Simulation summary

monoclinic WMoS₂Se₂ in Pm (+1.5% uniaxial strain along [100]) was studied in GFN1-xTB (tight binding), where its strain energy per atom equals 1.931 meV/atom and its uniaxial stress (tension positive) equals 2.249 GPa.
Within PET-MAD-S 1.6 (machine-learned potential), shandite Ni₃Sn₂S₂ (+3% biaxial strain in the (11-20) plane, other dimensions held) is found to have a strain energy per atom of 14.49 meV/atom and an average in-plane normal stress (+ tensile, − compressive) of 4.371 GPa.
Within rigid-ion Morse (force field), BaCaTi2O6 in P4/mmm (+0.5% uniaxial strain along [110]) is found to have a strain energy per atom of 0.241 meV/atom and a uniaxial stress (tension positive) of 1.266 GPa.
Within r²SCAN, monoclinic ordered Hf₀.₅Ti₀.₅Si in P2₁/m (+2.4% biaxial strain in the (001) plane, other dimensions held) (remark: doubtful) is found to have a strain energy per atom of 20.05 meV/atom.